DFT results

## amorphous In-Ga-O with In:Ga = 1:5, O atom (neighbours Ga at 1.88 Å (which has 4 O), Ga at 2.08 Å (6 O), In at 2.25 Å (6 O), In at 2.40 Å (6 O)), pristine structure from quench run 2, 1 eV line broadening, absolute energy scale set by the measured peak of ZnO
r²SCAN with half a core hole results
remark: such values missed their lab check; a learned potential made the glass
O K-edge absorption threshold (taken at a cross-section of 0.25 Mb): 532.22 eV
centroid energy of the O K-edge absorption spectrum between 528 and 548 eV: 538.66 eV
oxygen K-edge absorption peak energy (1st of 3 peaks): 534.3 eV
hν at the 2nd of 3 O K-edge absorption maxima: 538.0 eV
energy of the 3rd of 3 peaks in the O K-edge XAS spectrum: 540.9 eV

## amorphous In-Ga-Zn oxide (In:Ga:Zn = 3:2:1), O atom (neighbours Ga at 1.82 Å (which has 4 O), Zn at 1.95 Å (4 O), Ga at 1.98 Å (5 O)), defect-free, quenched sample 6, 1 eV broadening, energy scale calibrated to ZnO's measured peak
r²SCAN with a full core hole results
remark: such values missed their lab check; a learned potential made the glass
O K-edge absorption threshold (taken at a cross-section of 0.25 Mb): 532.33 eV
centroid energy of the O K-edge absorption spectrum between 528 and 548 eV: 538.54 eV
oxygen K-edge absorption peak energy (1st of 3 peaks): 535.3 eV
hν at the 2nd of 3 O K-edge absorption maxima: 540.3 eV
energy of the 3rd of 3 peaks in the O K-edge XAS spectrum: 546.3 eV

## amorphous Ga-Zn-O with Ga:Zn = 2:1, mean spectrum of 8 random O atoms, pristine structure from quench run 7, 1 eV line broadening, absolute energy scale set by the measured peak of ZnO
r²SCAN with a full core hole results
remark: such values missed their lab check; a learned potential made the glass
O K-edge absorption threshold (taken at a cross-section of 0.25 Mb): 532.73 eV
centroid energy of the O K-edge absorption spectrum between 528 and 548 eV: 538.85 eV
energy of the absorption maximum in the single-peaked O K-edge spectrum: 534.8 eV

## low-density amorphous InGaZnO₄ (5.53 g/cm³), O atom (neighbours Zn at 2.02 Å (which has 5 O), Zn at 2.06 Å (4 O), In at 2.17 Å (5 O), In at 2.22 Å (6 O)), pristine structure from quench run 6, 1 eV line broadening, absolute energy scale set by the measured peak of ZnO
r²SCAN with a full core hole results
remark: such values missed their lab check; a learned potential made the glass
O K-edge absorption threshold (taken at a cross-section of 0.25 Mb): 531.82 eV
centroid energy of the O K-edge absorption spectrum between 528 and 548 eV: 538.10 eV
oxygen K-edge absorption peak energy (1st of 3 peaks): 534.4 eV
hν at the 2nd of 3 O K-edge absorption maxima: 538.2 eV
energy of the 3rd of 3 peaks in the O K-edge XAS spectrum: 541.8 eV

## amorphous In-Ga oxide (In:Ga = 2:1), mean spectrum of 8 random O atoms, defect-free, quenched sample 8, 1 eV broadening, energy scale calibrated to ZnO's measured peak
r²SCAN with half a core hole results
remark: such values missed their lab check; a learned potential made the glass
O K-edge absorption threshold (taken at a cross-section of 0.25 Mb): 531.99 eV
centroid energy of the O K-edge absorption spectrum between 528 and 548 eV: 538.68 eV
oxygen K-edge absorption peak energy (1st of 2 peaks): 536.2 eV
hν at the 2nd of 2 O K-edge absorption maxima: 538.6 eV

## amorphous InGaZnO_x (In/Ga/Zn molar ratio 2/3/1), O atom (neighbours Ga at 1.85 Å (which has 4 O), Ga at 1.86 Å (4 O), In at 2.13 Å (5 O); 3.92 Å from the defect) at an O vacancy (charge 0; the missing O was bonded to 1 In and 3 Ga; nearest metals In at 1.8 Å, Ga at 2.0 Å, Ga at 2.3 Å, Ga at 2.3 Å and Zn at 3.5 Å), 1 eV line broadening, absolute energy scale set by the measured peak of ZnO
LAK with a full core hole on r²SCAN geometries results
remark: such values missed their lab check; a learned potential made the glass
O K-edge absorption threshold (taken at a cross-section of 0.25 Mb): 532.67 eV
centroid energy of the O K-edge absorption spectrum between 528 and 548 eV: 538.42 eV
oxygen K-edge absorption peak energy (1st of 2 peaks): 534.4 eV
hν at the 2nd of 2 O K-edge absorption maxima: 536.6 eV

## amorphous In-Ga-O with In:Ga = 1:2, O atom (neighbours Ga at 1.86 Å (which has 4 O), Ga at 1.87 Å (4 O), In at 2.10 Å (4 O)), pristine structure from quench run 7, 1 eV line broadening, absolute energy scale set by the measured peak of ZnO
LAK with a full core hole on r²SCAN geometries results
remark: such values missed their lab check; a learned potential made the glass
O K-edge absorption threshold (taken at a cross-section of 0.25 Mb): 532.22 eV
centroid energy of the O K-edge absorption spectrum between 528 and 548 eV: 538.22 eV
oxygen K-edge absorption peak energy (1st of 3 peaks): 535.7 eV
hν at the 2nd of 3 O K-edge absorption maxima: 537.7 eV
energy of the 3rd of 3 peaks in the O K-edge XAS spectrum: 541.0 eV

## amorphous In-Ga oxide (In:Ga = 1:1), O atom (neighbours Ga at 1.87 Å (which has 4 O), Ga at 1.99 Å (5 O), In at 2.06 Å (4 O); 3.91 Å from the defect) at an O vacancy (charge 0; the missing O was bonded to 3 Ga; nearest metals Ga at 1.4 Å, Ga at 1.9 Å, Ga at 2.3 Å, In at 3.4 Å and Ga at 3.7 Å), 1 eV broadening, energy scale calibrated to ZnO's measured peak
r²SCAN with half a core hole results
remark: such values missed their lab check; a learned potential made the glass
O K-edge absorption threshold (taken at a cross-section of 0.25 Mb): 531.89 eV
centroid energy of the O K-edge absorption spectrum between 528 and 548 eV: 539.24 eV
oxygen K-edge absorption peak energy (1st of 5 peaks): 534.5 eV
hν at the 2nd of 5 O K-edge absorption maxima: 536.0 eV
energy of the 3rd of 5 peaks in the O K-edge XAS spectrum: 537.8 eV
oxygen K-edge absorption peak energy (4th of 5 peaks): 540.6 eV

## amorphous In-Zn-O with In:Zn = 1:2, O atom (neighbours Zn at 1.90 Å (which has 4 O), Zn at 1.98 Å (4 O), Zn at 2.22 Å (4 O), In at 2.32 Å (6 O)), pristine structure from quench run 7, 1 eV line broadening, absolute energy scale set by the measured peak of ZnO
LAK with a full core hole on r²SCAN geometries results
remark: such values missed their lab check; a learned potential made the glass
O K-edge absorption threshold (taken at a cross-section of 0.25 Mb): 531.51 eV
centroid energy of the O K-edge absorption spectrum between 528 and 548 eV: 538.23 eV
oxygen K-edge absorption peak energy (1st of 2 peaks): 533.4 eV
hν at the 2nd of 2 O K-edge absorption maxima: 544.2 eV

## amorphous Ga-Zn-O with Ga:Zn = 1:5, O atom (neighbours Zn at 1.95 Å (which has 4 O), Zn at 1.97 Å (4 O), Zn at 1.99 Å (4 O), Zn at 2.01 Å (4 O); 2.16 Å from the defect) at an O vacancy (charge +2; the missing O was bonded to 4 Zn; nearest metals Zn at 2.1 Å, Zn at 2.4 Å, Zn at 2.5 Å, Zn at 2.5 Å and Zn at 3.0 Å), 1 eV line broadening, absolute energy scale set by the measured peak of ZnO
r²SCAN with a full core hole results
remark: such values missed their lab check; a learned potential made the glass
O K-edge absorption threshold (taken at a cross-section of 0.25 Mb): 532.10 eV
centroid energy of the O K-edge absorption spectrum between 528 and 548 eV: 538.79 eV
oxygen K-edge absorption peak energy (1st of 3 peaks): 534.1 eV
hν at the 2nd of 3 O K-edge absorption maxima: 537.7 eV
energy of the 3rd of 3 peaks in the O K-edge XAS spectrum: 547.3 eV

## amorphous In-Ga-Zn oxide (In:Ga:Zn = 1:4:1), O atom (neighbours Ga at 1.88 Å (which has 3 O), Zn at 1.92 Å (4 O), In at 2.09 Å (5 O); 2.92 Å from the defect) at an O vacancy (charge 0; the missing O was bonded to 3 Ga and 1 Zn; nearest metals Ga at 1.4 Å, Ga at 1.8 Å, Ga at 2.4 Å, Zn at 2.5 Å and Ga at 3.7 Å), 1 eV broadening, energy scale calibrated to ZnO's measured peak
r²SCAN with half a core hole results
remark: such values missed their lab check; a learned potential made the glass
O K-edge absorption threshold (taken at a cross-section of 0.25 Mb): 531.50 eV
centroid energy of the O K-edge absorption spectrum between 528 and 548 eV: 538.92 eV
oxygen K-edge absorption peak energy (1st of 4 peaks): 533.7 eV
hν at the 2nd of 4 O K-edge absorption maxima: 537.0 eV
energy of the 3rd of 4 peaks in the O K-edge XAS spectrum: 541.8 eV
oxygen K-edge absorption peak energy (4th of 4 peaks): 546.8 eV

## amorphous InGaZnO_x (In/Ga/Zn molar ratio 4/1/1), O atom (neighbours In at 2.13 Å (which has 6 O), In at 2.14 Å (6 O), In at 2.21 Å (6 O)), pristine structure from quench run 1, 1 eV line broadening, absolute energy scale set by the measured peak of ZnO
LAK with a full core hole on r²SCAN geometries results
remark: such values missed their lab check; a learned potential made the glass
O K-edge absorption threshold (taken at a cross-section of 0.25 Mb): 531.19 eV
centroid energy of the O K-edge absorption spectrum between 528 and 548 eV: 537.76 eV
oxygen K-edge absorption peak energy (1st of 2 peaks): 533.1 eV
hν at the 2nd of 2 O K-edge absorption maxima: 536.6 eV

## amorphous In-Zn-O with In:Zn = 1:5, O atom (neighbours Zn at 1.93 Å (which has 4 O), Zn at 2.00 Å (4 O), In at 2.10 Å (5 O), Zn at 2.16 Å (5 O); 2.53 Å from the defect) at an O vacancy (charge +2; the missing O was bonded to 3 In and 2 Zn; nearest metals In at 2.5 Å, In at 2.5 Å, Zn at 2.5 Å, In at 2.6 Å and Zn at 2.7 Å), 1 eV line broadening, absolute energy scale set by the measured peak of ZnO
r²SCAN with half a core hole results
remark: such values missed their lab check; a learned potential made the glass
O K-edge absorption threshold (taken at a cross-section of 0.25 Mb): 531.37 eV
centroid energy of the O K-edge absorption spectrum between 528 and 548 eV: 538.48 eV
oxygen K-edge absorption peak energy (1st of 2 peaks): 536.8 eV
hν at the 2nd of 2 O K-edge absorption maxima: 545.6 eV

## amorphous Ga-Zn-O with Ga:Zn = 5:1, O atom (neighbours Ga at 1.84 Å (which has 4 O), Ga at 1.86 Å (4 O), Zn at 1.99 Å (4 O)), pristine structure from quench run 4, 1 eV line broadening, absolute energy scale set by the measured peak of ZnO
LAK with a full core hole on r²SCAN geometries results
remark: such values missed their lab check; a learned potential made the glass
O K-edge absorption threshold (taken at a cross-section of 0.25 Mb): 532.91 eV
centroid energy of the O K-edge absorption spectrum between 528 and 548 eV: 538.71 eV
oxygen K-edge absorption peak energy (1st of 3 peaks): 535.0 eV
hν at the 2nd of 3 O K-edge absorption maxima: 544.3 eV
energy of the 3rd of 3 peaks in the O K-edge XAS spectrum: 546.9 eV

## amorphous In-Ga-Zn oxide (In:Ga:Zn = 3:1:1), O atom (of a hydroxyl; neighbours In at 2.23 Å (which has 6 O), In at 2.24 Å (6 O), Zn at 2.34 Å (6 O); H at 0.974 Å; 0.97 Å from the defect) at interstitial H (charge +1; as a hydroxyl; nearest metals In at 2.4 Å, Zn at 2.5 Å, Zn at 2.6 Å, In at 2.6 Å and In at 2.6 Å), 1 eV broadening, energy scale calibrated to ZnO's measured peak
r²SCAN with a full core hole results
remark: such values missed their lab check; a learned potential made the glass
O K-edge absorption threshold (taken at a cross-section of 0.25 Mb): 533.09 eV
centroid energy of the O K-edge absorption spectrum between 528 and 548 eV: 539.28 eV
oxygen K-edge absorption peak energy (1st of 2 peaks): 534.9 eV
hν at the 2nd of 2 O K-edge absorption maxima: 539.8 eV

## amorphous InGaZnO_x (In/Ga/Zn molar ratio 1/2/1), O atom (neighbours Ga at 1.81 Å (which has 4 O), Zn at 2.01 Å (4 O), Zn at 2.06 Å (5 O), In at 2.24 Å (7 O)), pristine structure from quench run 5, 1 eV line broadening, absolute energy scale set by the measured peak of ZnO
LAK with a full core hole on r²SCAN geometries results
remark: such values missed their lab check; a learned potential made the glass
O K-edge absorption threshold (taken at a cross-section of 0.25 Mb): 532.19 eV
centroid energy of the O K-edge absorption spectrum between 528 and 548 eV: 538.79 eV
oxygen K-edge absorption peak energy (1st of 3 peaks): 533.3 eV
hν at the 2nd of 3 O K-edge absorption maxima: 535.9 eV
energy of the 3rd of 3 peaks in the O K-edge XAS spectrum: 539.6 eV

## amorphous In-Zn-O with In:Zn = 2:1, mean spectrum of 8 random O atoms, pristine structure from quench run 6, 1 eV line broadening, absolute energy scale set by the measured peak of ZnO
r²SCAN with a full core hole results
remark: such values missed their lab check; a learned potential made the glass
O K-edge absorption threshold (taken at a cross-section of 0.25 Mb): 531.67 eV
centroid energy of the O K-edge absorption spectrum between 528 and 548 eV: 538.31 eV
oxygen K-edge absorption peak energy (1st of 2 peaks): 533.5 eV
hν at the 2nd of 2 O K-edge absorption maxima: 537.4 eV

## amorphous In-Zn-O with In:Zn = 1:1, O atom (of a hydroxyl; neighbours Zn at 2.18 Å (which has 5 O), In at 2.24 Å (5 O), In at 2.25 Å (5 O); H at 0.986 Å; 0.99 Å from the defect) at interstitial H (charge +1; as a hydroxyl; nearest metals Zn at 2.3 Å, Zn at 2.3 Å, Zn at 2.6 Å, In at 2.6 Å and In at 2.8 Å), 1 eV line broadening, absolute energy scale set by the measured peak of ZnO
LAK with a full core hole on r²SCAN geometries results
remark: such values missed their lab check; a learned potential made the glass
O K-edge absorption threshold (taken at a cross-section of 0.25 Mb): 532.96 eV
centroid energy of the O K-edge absorption spectrum between 528 and 548 eV: 539.43 eV
energy of the absorption maximum in the single-peaked O K-edge spectrum: 538.7 eV

## amorphous In-Zn oxide (In:Zn = 5:1), O atom (neighbours In at 2.10 Å (which has 5 O), In at 2.11 Å (5 O), In at 2.14 Å (5 O); 1.68 Å from the defect) at an O vacancy (charge +2; the missing O was bonded to 3 In and 1 Zn; nearest metals In at 2.2 Å, In at 2.3 Å, Zn at 2.7 Å, In at 2.7 Å and In at 3.4 Å), 1 eV broadening, energy scale calibrated to ZnO's measured peak
r²SCAN with half a core hole results
remark: such values missed their lab check; a learned potential made the glass
O K-edge absorption threshold (taken at a cross-section of 0.25 Mb): 531.17 eV
centroid energy of the O K-edge absorption spectrum between 528 and 548 eV: 538.35 eV
oxygen K-edge absorption peak energy (1st of 3 peaks): 533.5 eV
hν at the 2nd of 3 O K-edge absorption maxima: 535.6 eV
energy of the 3rd of 3 peaks in the O K-edge XAS spectrum: 546.2 eV

## amorphous In-Ga-Zn oxide (In:Ga:Zn = 2:2:1), O atom (neighbours Ga at 1.89 Å (which has 4 O), In at 2.13 Å (5 O), In at 2.27 Å (5 O), In at 2.32 Å (5 O)), defect-free, quenched sample 7, 1 eV broadening, energy scale calibrated to ZnO's measured peak
r²SCAN with half a core hole results
remark: such values missed their lab check; a learned potential made the glass
O K-edge absorption threshold (taken at a cross-section of 0.25 Mb): 531.85 eV
centroid energy of the O K-edge absorption spectrum between 528 and 548 eV: 538.74 eV
oxygen K-edge absorption peak energy (1st of 4 peaks): 534.2 eV
hν at the 2nd of 4 O K-edge absorption maxima: 537.8 eV
energy of the 3rd of 4 peaks in the O K-edge XAS spectrum: 540.0 eV
oxygen K-edge absorption peak energy (4th of 4 peaks): 545.6 eV

## amorphous Ga₂O₃ (a-Ga₂O₃), O atom (neighbours Ga at 1.80 Å (which has 4 O), Ga at 1.87 Å (4 O), Ga at 2.13 Å (6 O)), pristine structure from quench run 8, 1 eV line broadening, absolute energy scale set by the measured peak of ZnO
r²SCAN with half a core hole results
remark: such values missed their lab check; a learned potential made the glass
O K-edge absorption threshold (taken at a cross-section of 0.25 Mb): 532.08 eV
centroid energy of the O K-edge absorption spectrum between 528 and 548 eV: 539.23 eV
oxygen K-edge absorption peak energy (1st of 2 peaks): 535.1 eV
hν at the 2nd of 2 O K-edge absorption maxima: 539.0 eV